Computed values

N on O's site near the interface of amorphous HfO2 on amorphous InGa3Zn2O8, 1.5 Å into the amorphous InGa3Zn2O8 from interface 1, at a site bonded to 2 Ga + 1 Hf
functional: DFT-HSE06
remark: one site in one model; the glass itself may hold the carrier; includes a wider rearrangement of the stack; not converged with the cell's size; this method missed its lab check; includes rebonding
ΔQ (+1/-1): 35.0 amu^½ Å

zinc-blende GaP in F-43m, vacancy of P, net spin 0 μB at charge +1 and 1 μB at charge 0
functional: HISS
remark: one charge is never the lowest (negative U)
ΔQ (+1/0): 7.74 amu^½ Å
maximum atomic displacement between charge states +1 and 0: 0.66 angstrom

wurtzite AlN in P63mc, C on N's site next to a vacancy of Al, net spin 1 μB at charge +1 and 0 μB at charge 0, in a metastable form at charge +1
functional: DFT-r2SCAN
remark: it has rearranged away from the named sites; one charge is never the lowest (negative U); the same atoms are lower as another defect
ΔQ (+1/0): 1.66 amu^½ Å
maximum atomic displacement between charge states +1 and 0: 0.17 angstrom

bixbyite yttrium oxide, substitutional Sb impurity at the Y site, Y site with 6 O ligands, mean bond length 2.28 Å, net spin moment 0 μB when the charge is -2 and 1 μB when it is -3
functional: DFT-HSE06
remark: it has rearranged away from the named sites; one charge is never the lowest (negative U)
ΔQ (-2/-3): 8.81 amu^½ Å
maximum atomic displacement between charge states -2 and -3: 0.73 angstrom

silicon, Zn at a substitutional site adjacent to Sn at a substitutional site, total magnetic moment 0 μB for q = 0 and 1 μB for q = -1
functional: DFT-HSE06
ΔQ (0/-1): 1.38 amu^½ Å
maximum atomic displacement between charge states 0 and -1: 0.07 angstrom

HZO in Pc, monoclinic, H at an interstitial site adjacent to a substitutional Sc impurity at the Hf site, net magnetization 1 μB (q = +1), 0 μB (q = 0), metastable geometry for q = +1
functional: DFT-HSE06
ΔQ (+1/0): 2.69 amu^½ Å
maximum atomic displacement between charge states +1 and 0: 0.18 angstrom

monoclinic hafnium oxide in P2_1/c, monoclinic, H at an interstitial site adjacent to a substitutional Y impurity at the Hf site, total magnetic moment 0 μB for q = 0 and 1 μB for q = -1
functional: DFT-HSE06
remark: one charge is never the lowest (negative U)
ΔQ (0/-1): 2.34 amu^½ Å
maximum atomic displacement between charge states 0 and -1: 0.19 angstrom

hexagonal lanthanum oxide, substitutional vanadium impurity at the La site, total magnetic moment 2 μB for q = 0 and 3 μB for q = -1
functional: DFT-r2SCAN
ΔQ (0/-1): 6.85 amu^½ Å
maximum atomic displacement between charge states 0 and -1: 0.80 angstrom

zinc oxide, H at an interstitial site adjacent to a substitutional Sn impurity at the Zn site, net magnetization 0 μB (q = +3), 1 μB (q = +2), metastable geometry for q = +3
functional: DFT-HSE06
remark: one charge is never the lowest (negative U); the pair isn't bound at some charges
ΔQ (+3/+2): 6.51 amu^½ Å
maximum atomic displacement between charge states +3 and +2: 1.42 angstrom

4H-silicon carbide in P6_3mc, hexagonal, substitutional Mg impurity at the Si site adjacent to a substitutional Mg impurity at the Si site, hexagonal and quasi-cubic Si sites, net spin 3 μB at charge -1 and 2 μB at charge -2, metastable configuration at charge -2
functional: DFT-HSE06
remark: the spin is unsure; the pair isn't bound at some charges
ΔQ (-1/-2): 0.79 amu^½ Å
maximum atomic displacement between charge states -1 and -2: 0.09 angstrom

anatase TiO2 in I41/amd, Mn on Ti's site, net spin 4 μB at charge -1 and 5 μB at charge -2
functional: DFT-r2SCAN
remark: one charge would lose its carrier to a band
ΔQ (-1/-2): 2.19 amu^½ Å
maximum atomic displacement between charge states -1 and -2: 0.26 angstrom

zinc-blende ZnS, substitutional Sc impurity at the Zn site, total magnetic moment 0 μB for q = +1 and 1 μB for q = 0
functional: HISS
ΔQ (+1/0): 1.68 amu^½ Å
maximum atomic displacement between charge states +1 and 0: 0.09 angstrom